DFT results

According to DFT-PBEsol, ordered Cs0.25Rb0.75GdS2 (space group R-3m) has a bulk modulus B of 44 GPa.

At the DFT-PBEsol level, Gd4BiSbO4 (space group P4/mmm) shows a bulk modulus B of 73 GPa.

At the DFT-r2SCAN level, MoGa12 (space group Im-3) (remark: doubtful) shows a bulk modulus B of 85 GPa.

According to MACE-MPA-0 (machine-learned potential), CoNiInSb (space group Pmma) has a bulk modulus B of 104 GPa.

According to SevenNet-l3i5 (machine-learned potential), CaAsF (space group Cmcm) (remark: doubtful: it relaxed to a cell whose proportions differ from the given one's by over 8%) has a bulk modulus B of 54 GPa.

At the SevenNet-l3i5 (machine-learned potential) level, FeNi2S4 (space group C2/m) (remark: doubtful: the cell is unstable against strain in DFT) shows a bulk modulus B of 97 GPa.

According to DFT-PBEsol, Al3PAs2 (space group P-3m1) has a bulk modulus B of 95 GPa.

According to SevenNet-0 (machine-learned potential), LaYCu2Si2 (space group P-3m1) has a bulk modulus B of 86 GPa.

At the SevenNet-l3i5 (machine-learned potential) level, La2FeRhO6 (space group R-3) shows a bulk modulus B of 149 GPa.

According to PET-OMat-S (machine-learned potential), ordered HfIrCoIn0.5Ga0.5 (space group P-4m2) has a bulk modulus B of 162 GPa.

At the DFT-PBEsol level, VRh2 (space group I4/mmm) (on the lattice of CrRh2) shows a bulk modulus B of 317 GPa.

At the PBEsol+D3(BJ) level, KLiTlAs (space group R3m) shows a bulk modulus B of 27 GPa.

At the SevenNet-0 (machine-learned potential) level, Zn2SiSe4 (space group I-42d) shows a bulk modulus B of 33 GPa.

At the MACE-MPA-0 (machine-learned potential) level, Ta2NbRe4 (space group C2/m) shows a bulk modulus B of 330 GPa.

According to DFT-PBEsol, SrLi6Zn4 (space group P-6m2) (on the lattice of SrMg6Zn4) has a bulk modulus B of 18 GPa.

According to DFT-r2SCAN, infinite-layer LaNiO2 (remark: doubtful) has a bulk modulus B of 159 GPa.

According to MACE-MPA-0 (machine-learned potential), Li2UO4 (space group Cmmm) (remark: doubtful: it relaxed to a cell whose proportions differ from the given one's by over 8%) has a bulk modulus B of 45 GPa.

According to DFT-r2SCAN, Ti2Si (space group I4/mcm) has a bulk modulus B of 149 GPa.

At the PET-OMAD-S+D3(BJ) (machine-learned potential) level, YOBr (space group R-3m) (on the lattice of YOCl) shows a bulk modulus B of 95 GPa.

According to DFT-r2SCAN, LaFe2CoC (space group P4/mmm) has a bulk modulus B of 128 GPa.

According to vdW-DF-cx, K2InH5 (space group P4/mmm) has a bulk modulus B of 17 GPa.

According to DFT-PBEsol, TiCuPtAl (space group F-43m) has a bulk modulus B of 180 GPa.

According to DFT-r2SCAN, BiGaTeO6 (space group P312) has a bulk modulus B of 152 GPa.

According to DFT-PBEsol, BaSrZr2O6 (space group Pmm2) has a bulk modulus B of 155 GPa.

At the HISS+SOC level, InAsS4 (space group I-4) shows a bulk modulus B of 18 GPa.

At the DFT-PBEsol level, AgH2OCl (space group Pmma) shows a bulk modulus B of 37 GPa.

According to optB88-vdW, Rb2CaMgBi2 (space group P-4m2) has a bulk modulus B of 20 GPa.

According to PET-OMat-S (machine-learned potential), Sc2Co3In (space group P63/mmc) (remark: doubtful: it relaxed to a cell whose proportions differ from the given one's by over 8%) has a bulk modulus B of 113 GPa.

According to MACE-MPA-0 (machine-learned potential), Zr2CoRh (space group Cmmm) has a bulk modulus B of 139 GPa.

At the MACE-MPA-0 (machine-learned potential) level, BaMg2Hg3O6 (space group C2/m) shows a bulk modulus B of 68 GPa.

At the PET-MAD-S 1.6 (machine-learned potential) level, K2MgBr2Cl2 (space group I4/mmm) shows a bulk modulus B of 23 GPa.

According to PBEsol+U, Cs2PtBr6 (space group Fm-3m) (on the lattice of Cs2NpBr6) has a bulk modulus B of 5 GPa.